First-principles data

- a-InZnO (In:Zn = 1:5), O vacancy holding one H (charge 0; as H on metal; the missing O was bonded to 2 In and 1 Zn; nearest metals Zn at 2.0 Å, In at 2.1 Å, In at 2.6 Å, Zn at 2.8 Å and Zn at 3.0 Å): r2SCAN (remark: not checked against measurements; a learned potential made the glass; it may ionize in a larger cell; this form is never the stable one in HSE06) root-mean-square width of the entire electron spin resonance spectrum arising from indium, gallium and hydrogen hyperfine interactions 250.1 mT, square root of the second central moment of the full EPR spectrum due to In, Ga and H hyperfine interactions without the nucleus contributing most 10.8 mT, participation ratio (PR) of the spin density as a fraction of a roughly 150-atom cell 0.066
- amorphous Ga-Zn oxide (Ga:Zn = 1:2), O vacancy (charge +1; the missing O was bonded to 3 Ga and 1 Zn; nearest metals Ga at 1.7 Å, Ga at 1.9 Å, Ga at 2.3 Å, Zn at 2.4 Å and Ga at 3.1 Å): LAK on r2SCAN geometries (remark: not checked against measurements; a learned potential made the glass; this form is never the stable one in HSE06) root-mean-square width of the entire electron spin resonance spectrum arising from indium, gallium and hydrogen hyperfine interactions 35.3 mT, square root of the second central moment of the full EPR spectrum due to In, Ga and H hyperfine interactions without the nucleus contributing most 15.6 mT, participation ratio (PR) of the spin density as a fraction of a roughly 160-atom cell 0.071
- amorphous InGaZnO₄ cooled from the melt at 270 K/ps, O vacancy holding one H (charge 0; as H on metal; the missing O was bonded to 1 In, 1 Ga and 1 Zn; nearest metals Ga at 1.3 Å, Zn at 2.2 Å, In at 2.3 Å, In at 3.1 Å and Ga at 3.5 Å): HSE06 on r2SCAN geometries (remark: not checked against measurements; a learned potential made the glass; it may ionize in a larger cell; this form is never the stable one in HSE06) root-mean-square width of the entire electron spin resonance spectrum arising from indium, gallium and hydrogen hyperfine interactions 73.3 mT, square root of the second central moment of the full EPR spectrum due to In, Ga and H hyperfine interactions without the nucleus contributing most 30.2 mT, participation ratio (PR) of the spin density as a fraction of a roughly 170-atom cell 0.038